Simulation summary

amorphous In-Ga-Zn oxide (In:Ga:Zn = 3:1:2), In atom (bonded to 5 O; 2.76 Å from the defect) at interstitial H (charge -1; as a hydroxyl; nearest metals Zn at 2.6 Å, In at 2.8 Å, Ga at 2.8 Å, In at 2.8 Å and Zn at 2.9 Å)
functional: LAK on r2SCAN geometries
remark: such values missed their lab check, which had only other elements; a learned potential made the glass; it may ionize in a larger cell; metals trap two of the electrons, and in HSE06 such forms are almost never as stable as charge +1
quadrupole coupling C_Q of ¹¹⁵In: -119 MHz

non-crystalline In₂O₃, In atom (bonded to 5 O; to 4 O without the defect; 2.80 Å from the defect) at interstitial H (charge -1; as a hydroxyl; nearest metals In at 2.5 Å, In at 2.6 Å, In at 2.8 Å, In at 2.9 Å and In at 3.3 Å)
functional: HSE06 on r2SCAN geometries
remark: such values missed their lab check, which had only other elements; a learned potential made the glass; it may ionize in a larger cell; metals trap two of the electrons, and in HSE06 such forms are almost never as stable as charge +1
quadrupole coupling C_Q of ¹¹⁵In: -198 MHz

indium gallium oxide (amorphous, 1 In per 2 Ga), In atom (bonded to 5 O at 2.08 to 2.33 Å), defect-free, melt-quenched sample 7
functional: r2SCAN meta-GGA
remark: such values missed their lab check, which had only other elements; a learned potential made the glass
quadrupole coupling C_Q of ¹¹⁵In: 311 MHz
field-gradient asymmetry η: 0.79

amorphous phase of In-Ga-Zn-O with 10:1:1 cation stoichiometry, In atom (bonded to 5 O; 3.43 Å from the defect) at an O vacancy holding two H (charge +2; as one H on metal and a hydroxyl; the missing O was bonded to 3 In and 1 Ga; nearest metals Ga at 1.8 Å, In at 2.2 Å, In at 2.5 Å, In at 2.8 Å and In at 3.6 Å)
functional: r2SCAN meta-GGA
remark: such values missed their lab check, which had only other elements; a learned potential made the glass; includes a lasting rearrangement of the glass; the sign means little, as η is near 1
quadrupole coupling C_Q of ¹¹⁵In: 167 MHz
field-gradient asymmetry η: 0.95

indium zinc oxide (amorphous, 5 In per 1 Zn), In atom (bonded to 6 O at 2.17 to 2.30 Å), defect-free, melt-quenched sample 6
functional: r2SCAN meta-GGA
remark: such values missed their lab check, which had only other elements; a learned potential made the glass
quadrupole coupling C_Q of ¹¹⁵In: 170 MHz
field-gradient asymmetry η: 0.72

amorphous phase of In-Ga-Zn-O with 2:1:2 cation stoichiometry, In atom (bonded to 5 O at 2.04 to 2.12 Å), defect-free, melt-quenched sample 6
functional: r2SCAN meta-GGA
remark: such values missed their lab check, which had only other elements; a learned potential made the glass
quadrupole coupling C_Q of ¹¹⁵In: 232 MHz
field-gradient asymmetry η: 0.30

indium gallium oxide (amorphous, 2 In per 1 Ga), In atom (bonded to 6 O at 2.11 to 2.25 Å), defect-free, melt-quenched sample 5
functional: r2SCAN meta-GGA
remark: such values missed their lab check, which had only other elements; a learned potential made the glass
quadrupole coupling C_Q of ¹¹⁵In: 190 MHz
field-gradient asymmetry η: 0.76

amorphous phase of In-Ga-Zn-O with 2:1:3 cation stoichiometry, In atom (bonded to 6 O; 2.41 Å from the defect) at an O vacancy (charge +2; the missing O was bonded to 3 In and 1 Zn; nearest metals In at 2.1 Å, In at 2.4 Å, In at 2.7 Å, Zn at 2.8 Å and Zn at 3.4 Å)
functional: r2SCAN meta-GGA
remark: such values missed their lab check, which had only other elements; a learned potential made the glass; includes a lasting rearrangement of the glass
quadrupole coupling C_Q of ¹¹⁵In: -166 MHz
field-gradient asymmetry η: 0.61

amorphous phase of In-Ga-Zn-O with 3:2:1 cation stoichiometry, In atom (bonded to 5 O at 2.06 to 2.40 Å), defect-free, melt-quenched sample 6
functional: r2SCAN meta-GGA
remark: such values missed their lab check, which had only other elements; a learned potential made the glass
quadrupole coupling C_Q of ¹¹⁵In: 138 MHz
field-gradient asymmetry η: 0.82

indium gallium oxide (amorphous, 3 In per 1 Ga), In atom (bonded to 5 O at 2.08 to 2.19 Å), defect-free, melt-quenched sample 5
functional: HSE06 on r2SCAN geometries
remark: such values missed their lab check, which had only other elements; a learned potential made the glass
quadrupole coupling C_Q of ¹¹⁵In: 224 MHz

amorphous phase of In-Ga-Zn-O with 4:1:1 cation stoichiometry, In atom (bonded to 5 O and 1 H; to 6 O without the defect; 2.04 Å from the defect) at an O vacancy holding one H (charge +1; as H on metal; the missing O was bonded to 3 In and 1 Zn; nearest metals In at 2.2 Å, In at 2.3 Å, Zn at 2.5 Å, In at 2.6 Å and Ga at 3.3 Å)
functional: LAK on r2SCAN geometries
remark: such values missed their lab check, which had only other elements; a learned potential made the glass
quadrupole coupling C_Q of ¹¹⁵In: 113 MHz

indium zinc oxide (amorphous, 2 In per 1 Zn), In atom (with a share of the trapped electrons; neighbours O at 2.06, 2.13, 2.19 and 2.28 Å; nearest metal In at 2.78 Å; 1.75 Å from the defect) at an O vacancy holding one H (charge -1; as H on metal; the missing O was bonded to 3 In; nearest metals In at 1.7 Å, In at 1.9 Å, In at 2.2 Å, In at 3.3 Å and In at 3.7 Å)
functional: r2SCAN meta-GGA
remark: such values missed their lab check, which had only other elements; a learned potential made the glass; it may ionize in a larger cell; metals trap two of the electrons, and in HSE06 such forms are almost never as stable as charge +1; the sign means little, as η is near 1
quadrupole coupling C_Q of ¹¹⁵In: -132 MHz
field-gradient asymmetry η: 0.86

non-crystalline InGaZnO₄, In atom (bonded to 6 O; 2.66 Å from the defect) at interstitial H (charge +1; as a hydroxyl; nearest metals Zn at 2.6 Å, In at 2.6 Å, Ga at 2.6 Å, In at 2.7 Å and Zn at 2.8 Å)
functional: r2SCAN meta-GGA
remark: such values missed their lab check, which had only other elements; a learned potential made the glass; includes a lasting rearrangement of the glass; the sign means little, as η is near 1
quadrupole coupling C_Q of ¹¹⁵In: -120 MHz
field-gradient asymmetry η: 0.97

amorphous In-Ga-Zn oxide (In:Ga:Zn = 3:1:1), In atom (bonded to 5 O; to 6 O without the defect; 3.96 Å from the defect) at interstitial H (charge -1; as a hydroxyl; nearest metals Ga at 2.6 Å, Ga at 2.7 Å, In at 2.7 Å, In at 2.8 Å and In at 3.2 Å)
functional: r2SCAN meta-GGA
remark: such values missed their lab check, which had only other elements; a learned potential made the glass; metals trap two of the electrons, and in HSE06 such forms are almost never as stable as charge +1
quadrupole coupling C_Q of ¹¹⁵In: -339 MHz
field-gradient asymmetry η: 0.44

amorphous In-Ga-Zn oxide (In:Ga:Zn = 1:4:1), In atom (bonded to 6 O; 3.98 Å from the defect) at an O vacancy holding one H (charge -1; as H on metal; the missing O was bonded to 3 Ga; nearest metals Ga at 1.5 Å, Ga at 2.1 Å, Ga at 2.4 Å, Ga at 3.7 Å and Ga at 3.8 Å)
functional: LAK on r2SCAN geometries
remark: such values missed their lab check, which had only other elements; a learned potential made the glass; metals trap two of the electrons, and in HSE06 such forms are almost never as stable as charge +1
quadrupole coupling C_Q of ¹¹⁵In: 226 MHz

amorphous phase of In-Ga-Zn-O with 2:3:1 cation stoichiometry, In atom (with a share of the trapped electrons; neighbours O at 2.12, 2.12, 2.13 and 2.16 Å; nearest metal Ga at 3.07 Å; 2.04 Å from the defect) at an O vacancy (charge 0; the missing O was bonded to 2 In and 2 Ga; nearest metals Ga at 1.6 Å, In at 2.0 Å, In at 2.2 Å, Ga at 2.2 Å and Zn at 3.5 Å)
functional: LAK on r2SCAN geometries
remark: such values missed their lab check, which had only other elements; a learned potential made the glass
quadrupole coupling C_Q of ¹¹⁵In: -155 MHz
field-gradient asymmetry η: 0.67